crystal & space group & theory & N(E) within ~0.2 eV of E$_F$ [states/eV per atom] \\
\hline
intermetallic LaGaPb & P6$_3$/mmc & rev-vdW-DF2 & 0.325 \\